{"compound": "low cristobalite (SiO₂)", "system": "(001) surface plane, 5.3 Å slab", "method": "DFT-PBE", "electron affinity [eV]": 4.59, "expt.": "SiO2 (amorphous): electron affinity 0.9 eV (298 K)"}
{"compound": "In3Ga2PAs4", "space_group": "R3m", "system": "(11-20) surface, 6.3 Å film", "method": "DFT-PBE", "electron affinity [eV]": 4.48}